vdW-DF-C09 run on Ag3NbS2Se2 (Cmm2, no. 35) (remark: doubtful) finished: mean electron effective mass = 1.26 electron masses
r²SCAN run on TeO3 (R-3c, no. 167), -2.4% [0001] uniaxial strain, lateral dimensions fixed finished: mean electron effective mass = 0.52 electron masses
mBEEF run on Sn2CdBr6 (P-31m, no. 162) finished: mean electron effective mass = 0.55 electron masses
r²SCAN run on Li2RaSiSe4 (I-42m, no. 121) finished: mean electron effective mass = 0.42 electron masses
r²SCAN run on ordered CaAl0.5Ga0.5SnH (P3m1, no. 156) finished: mean electron effective mass = 0.29 electron masses
r²SCAN run on hexagonal Al4SiC4, biaxially strained by -3% in the (0001) plane finished: mean electron effective mass = 0.34 electron masses
r²SCAN run on PbB2SnO6 (R-3, no. 148) finished: mean electron effective mass = 0.52 electron masses
HLE16 run on C6H6IP (P21/m, no. 11), under an applied pressure of 2 GPa finished: mean electron effective mass = 1.97 electron masses